Simulation summary

SiSn [Pmna], (100) surface, 4.2 Å film, hydrogen-capped by r2SCAN meta-GGA -> slab thickness between the outermost non-H nuclei 2.245 Å, closest contact distance among atoms other than hydrogen 2.352 Å
(001) tetragonal GeSi₂ surface [I4₁/amd, #141], 12.4-Å-thick slab passivated with hydrogen by HSE06 hybrid DFT -> slab thickness between the outermost non-H nuclei 10.98 Å, closest contact distance among atoms other than hydrogen 2.361 Å
(101̄0) hexagonal SnGe surface [P6₃mc, #186], 15.0-Å-thick slab passivated with hydrogen by r2SCAN meta-GGA -> slab thickness between the outermost non-H nuclei 13.62 Å, closest contact distance among atoms other than hydrogen 2.633 Å